Simulation summary

Crystal, Symmetry, System, Theory, Result, measured
intermetallic ThCo2Ni3 (0 4 1), Cmmm, -, r²SCAN, surface energy 2.1 J/m2, -
ScNi2Si2 (scandium nickel silicide), I4/mmm, "(1 0 3) face, no spin", r²SCAN, surface energy 1.6 J/m2, -
Ti3Ni4As4, Immm, (121) surface, r²SCAN, work function 4.5 eV, -
VFeSb, F-43m, -, r²SCAN, bulk modulus 66 GPa, -
ZrP2Se6, R3, -, HSE06, calculated band gap 2.4 eV, -
α-beryllium sulfate, -, -, diffusion Monte Carlo on cohesion (with LDA's fixed nodes), cohesive energy by diffusion Monte Carlo 4.87 eV per atom, -
Be2TeSe, I-42d, -, r2SCAN+rVV10, bulk modulus 70 GPa, -
MgGeAs2, I-42d, -, diffusion Monte Carlo on cohesion (with LDA's fixed nodes), cohesive energy by diffusion Monte Carlo 3.15 eV per atom, -
InAlSeS2, Cmc21, -, HSE06+D3, volume 22 Å³/atom, -
RbK(OH)2, I4/m, -, r2SCAN+rVV10, density 3.22 g/cm³; energy above competing phases 23 meV/atom; cohesive energy 3.47 eV/atom, -
rocksalt thorium monophosphide, -, -, r²SCAN, calculated band gap 0.0 eV, "band gap = 0 eV (rocksalt, metallic, no gap)"
CaMg2Sb2 (calcium magnesium antimonide), P-3m1, (10-12) face, r²SCAN, surface energy 0.6 J/m2, -